Calculated properties

formula; symmetry; system; functional; result
B2Cl3I3; Pm; at 3 GPa; HSE06+D3; "longest distance from Cl to its first shell of neighbours 1.730 Å; change in volume -27.39 %"
H₂SeCl; P1; at a pressure of 8 GPa; rVV10; "longest distance from Cl to its first shell of neighbours 1.360 Å; change in volume -27.76 %"
NBrCl; P-1; -; HSE06+D3; longest distance from Cl to its first shell of neighbours 2.372 Å
CsRb₂InBr₃Cl; Pm; +0.8% equibiaxial strain in (001); r2SCAN; "longest distance from Cl to its first shell of neighbours 3.565 Å; strain normal to the (001) plane -1.059 %"